First-principles data

- single Ti atom on freestanding 1H-MoSe2 monolayer with an Se divacancy formed by removing the top and bottom Se atoms of one column: RPBE on r²SCAN+rVV10 geometries (remark: not checked against measurements; leaving the opening costs more) penetration barrier through the sheet from the landing site 2.27 eV
- lone iron adatom on suspended monolayer graphene with a subnanometre one-ring pore (six C atoms removed) whose 6 edge atoms are each capped by one hydrogen atom: RPBE on r²SCAN+rVV10 geometries (remark: not checked against measurements; a lower path may be missing) penetration barrier through the sheet from the landing site 1.12 eV
- isolated tin atom on a free-standing hexagonal BN monolayer with a single nitrogen vacancy: r²SCAN+rVV10 (remark: not checked against measurements) permeation barrier through the sheet from the upper side, relative to the adsorption site where the atom lands 5.36 eV, energy barrier for penetration through the sheet from below, measured from the landing site 5.36 eV
- single Pt atom on freestanding pristine monolayer GaS: r²SCAN+rVV10 (remark: not checked against measurements; a trap on the path costs more to leave) penetration barrier through the sheet from the landing site 0.99 eV
- single Na atom on freestanding pristine monolayer 1T-ZrS2: HSE06+rVV10 on r²SCAN+rVV10 geometries (remark: not checked against measurements; may not be converged) penetration barrier through the sheet from the landing site 4.84 eV
- single Mo atom on freestanding 1H-MoS2 monolayer with an S divacancy formed by removing the top and bottom S atoms of one column: r²SCAN+rVV10 (remark: not checked against measurements; assumes that the spin changes freely) penetration barrier through the sheet from the landing site 2.69 eV
- one Fe atom on free-standing monolayer 1H-WSe2 with two neighbouring Se vacancies in the upper face: r²SCAN+rVV10 (remark: not checked against measurements) permeation barrier through the sheet from the upper side, relative to the adsorption site where the atom lands 2.95 eV, energy barrier for penetration through the sheet from below, measured from the landing site 0.60 eV
- one Pd atom on free-standing monolayer h-BN with a six-atom hole (one ring) whose 6 rim atoms each carry one H: rev-vdW-DF2 on r²SCAN+rVV10 geometries (remark: not checked against measurements; leaving the opening costs more) penetration barrier through the sheet from the landing site 0.02 eV
- Mo/h-BN (one Mo atom, pristine unsupported monolayer): r²SCAN+rVV10 (remark: not checked against measurements; assumes that the spin changes freely) penetration barrier through the sheet from the landing site 5.81 eV
- one Cu atom on free-standing pristine monolayer 1H-NbS2: RPBE on rev-vdW-DF2 geometries (remark: not checked against measurements) penetration barrier through the sheet from the landing site 3.03 eV
- one Rh atom on a free-standing trigonal-prismatic (1H) TaS2 monolayer missing one S atom from its upper face: r²SCAN+rVV10 on rev-vdW-DF2 geometries (remark: not checked against measurements; noisy, as this method makes the sheet falsely magnetic) permeation barrier through the sheet from the upper side, relative to the adsorption site where the atom lands 2.21 eV, energy barrier for penetration through the sheet from below, measured from the landing site 2.33 eV
- one Co atom on free-standing monolayer 1T-HfSe2 with one Se vacancy in the upper face: rev-vdW-DF2 on r²SCAN+rVV10 geometries (remark: not checked against measurements) permeation barrier through the sheet from the upper side, relative to the adsorption site where the atom lands 0.43 eV, energy barrier for penetration through the sheet from below, measured from the landing site 1.54 eV